Simulation summary

[transition-state theory on rev-vdW-DF2//r²SCAN+rVV10 (no better than guessing on published processes)] bare buckled-dimer Si(100)-p(2×2) vs a-SiO2 (4.1 OH/nm²), initial uptake of SnCl4 with no inhibitor, under 10 Pa of precursor (remark: this method missed its lab check on sticking probabilities; first steps on ideal surfaces, not a film's selectivity; one patch of a glass that a learned potential made; the slab has a lower form; this approach missed its lab check on selectivity; uptake on SiO2 may be too low; uptake on bare Si may be too high): log10 of the ratio of the uptake rate on bare Si to that on SiO2 at 250 °C = 5.5, log10 of the ratio of the uptake rate on bare Si to that on SiO2 at 400 °C = 5.2, log10 of the ratio of the uptake rate on bare Si to that on SiO2 at 550 °C = 5.0